Computed values

r2SCAN predicts that ZnSe:P (F-43m, [P] = 1.4×10²¹ cm⁻³, 6.25% of the Se sublattice) (periodic array of neutral dopants, at the undoped r2SCAN lattice, no spin-orbit coupling) (remark: not checked against measurements) has an energy shift of the top of the valence band on doping, with the cores of the host atoms lined up of 0.196 eV, a retained spectral weight at the valence band maximum (VBM) of 90 %, a P contribution to the valence band maximum of 12 %, a dopant-induced CB edge shift (host-core reference) of 0.155 eV, a spectral weight retained by the conduction band edge of 99 % and a projection of the CBM state onto P of 3.2 %.
PBE0-D3(BJ)//ωB97X-D3(BJ) gives the gas-phase ligand exchange Cu(dmap)2 + SiH3N(CH3)2 → Cu(N(CH3)2)(dmap) + SiH3OCH(CH2N(CH3)2)(CH3) (dmap: 1-dimethylamino-2-propoxide) (remark: not checked against measurements) a H(products) − H(reactants) at 298 K of 48.4 kJ/mol.
ωB97M-V//ωB97X-D3(BJ) predicts that the gas-phase protolysis Cu(P(CH3)3)Cp + CH3OH → Cu(P(CH3)3)(CH3O) + CpH has an Eckart tunneling coefficient of the highest-lying transition state at 100 °C of 1, an Eckart tunneling coefficient of the highest-lying transition state at 200 °C of 1, an Eckart tunneling coefficient of the highest-lying transition state at 300 °C of 1 and an Eckart tunneling coefficient of the highest-lying transition state at 400 °C of 1.
HSE06 gives the silicon-hafnium pair (Si<sub>Al</sub>–Hf<sub>Al</sub>) in α-Al<sub>2</sub>O<sub>3</sub> (R-3c, no. 167) (in its lowest form at each charge) (remark: the pair may not be bound; not checked against measurements) a trace of the relaxation volume tensor for q = +2, E<sub>F</sub> at the VBM of 8.7 Å3, a relaxation volume for q = +2, E<sub>F</sub> at the CBM of 25.1 Å3, a rate of change of the formation energy with equibiaxial tensile strain in (001), charge +2, Fermi level at the top of the valence band of -70 meV/%, a lowest slope of formation energy vs. tensile strain among defect orientations, uniaxial stress along [100], charge +2, Fermi level at the valence band maximum of -42 meV/% and a strain coefficient of the formation energy (tension positive) for uniaxial loading along [100] with free lateral relaxation, most positive over orientations, charge +2, Fermi level at E<sub>V</sub> of -12 meV/%.
r2SCAN+rVV10 gives the TiN/o-Hf<sub>0.5</sub>Zr<sub>0.5</sub>O<sub>2</sub>/TiN stack in short circuit ((001)-oriented Pca2_1 film, Ti-terminated (111) electrodes) (8 cation planes thick, ordered alloy, rock-salt TiN strained to fit the film, abrupt single-domain model, polarization counted from cubic fluorite, with Ru in place of the metal of the electrode's first plane at its top interface, polarized away from the top interface, planes counted from the interface that the polarization points away from) (remark: not checked against measurements; the film became distorted at an interface) an out-of-plane polar cation–anion displacement in cation layer 2 of 0.22 Å, an out-of-plane polar cation–anion displacement in cation layer 3 of 0.24 Å, an out-of-plane polar cation–anion displacement in cation layer 4 of 0.24 Å, an out-of-plane polar cation–anion displacement in cation layer 5 of 0.24 Å, an out-of-plane polar cation–anion displacement in cation layer 6 of 0.24 Å and an out-of-plane polar cation–anion displacement in cation layer 7 of 0.16 Å.
TASK gives V_Ga near the SiO<sub>2</sub>/(1-100)-oriented GaN interface (1.5 Å into the GaN from interface 2, at a site bonded to 4 N) (remark: one site in one model; the defect moves or rebonds away from this site; the same calculation in HSE06 missed its lab check) a U_eff = E(q+1) + E(q−1) − 2E(q) at q = +3 of 1.32 eV, a U_eff = E(q+1) + E(q−1) − 2E(q) at q = +2 of -0.23 eV, a U_eff = E(q+1) + E(q−1) − 2E(q) at q = +1 of 0.08 eV and a U_eff = E(q+1) + E(q−1) − 2E(q) at q = 0 of 0.49 eV.
LDA gives (Li, Si) co-doped layered hexagonal GaN with 12.5% Li and 25% Si on the cation sites, layers held flat (stress-free, one quasi-random Ga30Si12Li6N48 cell) (remark: not checked against measurements) an E − E<sub>wz</sub> of 390.0 meV per formula unit.
r2SCAN ΔSCF on r2SCAN+rVV10 geometries gives a C atom (in C2H5S; bonded to 2 H, C and S) of reacted EtSH (split into C3H8S (with CH3 from the slab, with no bond to the surface) and H (on O)) on α-cristobalite SiO2(101) with 4.9 OCH3 per nm² (coverage 0.61 per nm²) (remark: not checked against measurements; other products may be lower) a C 1s XPS binding-energy shift relative to C bonded to 2 H, C and S in gas-phase C2H5SH of -1.17 eV, an initial-state part of the C 1s shift (relative to C bonded to 2 H, C and S in gaseous EtSH) of -0.23 eV and a final-state (screening) part of the C 1s shift (relative to C bonded to 2 H, C and S in gaseous EtSH) of -0.94 eV.
HSE06 gives the tungsten-calcium pair (W<sub>Hf</sub>–Ca<sub>Hf</sub>) in monoclinic HfO<sub>2</sub> (P2<sub>1</sub>/c, no. 14) (in its lowest form at each charge) (remark: the supercell may bias an open shell's anisotropy; not checked against measurements) a (0/-1) charge transition level above the VBM at -1.5% hydrostatic volume change of 3.365 eV, a (0/-1) charge transition level above the VBM at +1.5% hydrostatic volume change of 3.312 eV, a defect level E(0/-1) − E<sub>v</sub>, (001) biaxial strain of -2% of 3.430 eV, a defect level E(0/-1) − E<sub>v</sub>, (001) biaxial strain of +2% of 3.307 eV, a thermodynamic transition level ε(0/-1) relative to the valence band maximum, uniaxial stress along [100] giving -1% strain of 3.362 eV and a thermodynamic transition level ε(0/-1) relative to the valence band maximum, uniaxial stress along [100] giving +1% strain of 3.300 eV.
HSE06-D3(BJ) on r2SCAN+rVV10 geometries gives a bilayer of GaSe-type Ga2SSe (S-Ga-Ga-Se from the bottom) on HfS2 in AbC BccB stacking (sites lettered from the bottom, anions in capitals, strained to a common lattice) (remark: not checked against measurements; sensitive to the layer spacing, which this method didn't relax) an energy relative to AbC AbbA stacking of 17.20 meV per unit cell.
RPBE on r2SCAN geometries predicts that a cadmium-on-silicon substitution (Cd<sub>Si</sub>) in hexagonal Pd<sub>2</sub>Si (P-62m, no. 189) (the lowest of the inequivalent sites, rich limits set by the pure elements or spontaneous vacancies, ignoring other compounds) (remark: not checked against measurements) has a Cd impurity formation energy in the Pd-rich limit, referenced to bulk Cd of -0.96 eV and a Cd impurity formation energy in the Si-rich limit, referenced to bulk Cd of 1.03 eV.
r2SCAN-D4//ωB97X-D3(BJ) predicts that the reactant complex of the gas-phase ligand exchange BCl(CH3)2 + Al(CH3)3 → B(CH3)3 + Al(CH3)2Cl (singlet) (remark: not checked against measurements) has an enthalpy minus the summed enthalpies of the isolated reactants, all at 298 K of -30.2 kJ/mol.
r2SCAN+rVV10 predicts that the etch step (*Si)3CH + H2O(g) → (*Si)2CH2 + *Si(OH) (H2O breaking the C-Si back bond) on H-covered 4H-SiC(000-1) with one adatom bound to each topmost C (0.98 nm² cell) (remark: on the hexagonally stacked one of this polytype's two terraces) has a theoretical thin-slab energy gap before the reaction step, taking surface states into account of 2.93 eV.
r2SCAN with semicore states gives an In atom (bonded to 6 O at 2.08 to 2.45 Å) in amorphous In-Ga oxide (In:Ga = 1:2) (defect-free, quenched sample 5) (remark: such values missed their lab check, which had only other elements; a learned potential made the glass) a C_Q(¹¹⁵In) of -293 MHz.
r2SCAN-D4//ωB97X-D3(BJ) gives the pre-reaction complex of the gas-phase protolysis SiHCl<sub>2</sub>OH + H<sub>2</sub>O → SiHCl(OH)<sub>2</sub> + HCl (singlet) (remark: not checked against measurements) an enthalpy minus the summed enthalpies of the isolated reactants, all at 298 K of -31.0 kJ/mol.
r2SCAN+rVV10//rev-vdW-DF2 predicts that NH3 adsorbed on Rh(211) precovered with 9.4 NH per nm² (1.07 nm² cell) (remark: the same calculation in rev-vdW-DF2 missed its lab check on clean surfaces; the slab's lower magnetic state isn't used) has an adsorption energy E<sub>ads</sub> (negative = bound) of -0.56 eV.